Simulation summary

Compound  Space group  System  Method  Density of states within about 0.4 eV of the Fermi level [states/eV per atom]
triclinic Sn$_{6}$Ge$_{14}$As  P1  far configuration  MS2  0.213
monoclinic ordered Zr$_{0.25}$Ti$_{0.75}$PtSi  Pm  -  rev-vdW-DF2  0.428